Q: What does HSE06 hybrid DFT give for hexagonal IO7Sb5 in No. 190?
A: The theoretical electronic band gap is 3.47 eV.
In experiments on IO7Sb5 (2MC, P21/c), the optical gap is 3.3 eV (single crystal, 298 K, optical absorption edge).

Q: What does DD-RSH-CAM with spin-orbit coupling give for orthorhombic BaHgS2 in No. 26?
A: The theoretical electronic band gap is 2.40 eV.

Q: What does HSE06 hybrid DFT give for rhombohedral ClTe in No. 166?
A: The theoretical electronic band gap is 1.38 eV.

Q: What does HSE06 hybrid DFT give for tetragonal F12P2Pb in No. 115?
A: The theoretical electronic band gap is 8.10 eV.

Task: estimate the r2SCAN+rVV10 result for rhombohedral MoSe4Ta in No. 160.
Answer: theoretical electronic band gap 0.00 eV

Task: estimate the r2SCAN meta-GGA result for orthorhombic AlReSi in No. 42.
Answer: theoretical electronic band gap 0.45 eV

Task: estimate the DD-r2SCANH with spin-orbit coupling result for monoclinic cesium tetrafluoroantimonate in No. 4.
Answer: theoretical electronic band gap 7.74 eV

Task: estimate the r2SCAN+D4 result for trigonal Bi2Cd2I4S3 in No. 164.
Answer: theoretical electronic band gap 0.88 eV

Q: What does HSE06+D3 give for trigonal CuHS in No. 164?
A: The theoretical electronic band gap is 1.59 eV.

Task: estimate the r2SCAN meta-GGA result for LaPa3O9 in P3m1.
Answer: theoretical electronic band gap 2.71 eV

Task: estimate the r2SCAN meta-GGA result for AgP2 in P21/c.
Answer: theoretical electronic band gap 0.71 eV

Q: What does an optimally tuned hybrid with spin-orbit coupling give for monoclinic O5TeTh in No. 15?
A: The theoretical electronic band gap is 4.76 eV.

Task: estimate the HSE06 hybrid DFT result for tetragonal Cl2CsSY in No. 123.
Answer: theoretical electronic band gap 3.32 eV

Q: What does r2SCAN meta-GGA give for tetragonal CoH5Rb2 in No. 123?
A: The theoretical electronic band gap is 0.92 eV.

Q: What does an optimally tuned hybrid with spin-orbit coupling give for tetragonal germanium(IV) oxide?
A: The theoretical electronic band gap is 4.57 eV.
As measured, it has an optical gap of 5.35 eV (rutile, direct-allowed transition).

Task: estimate the r2SCAN meta-GGA result for RbDy2CuSe4 in Cmcm (remark: 4f levels left out).
Answer: theoretical electronic band gap 1.13 eV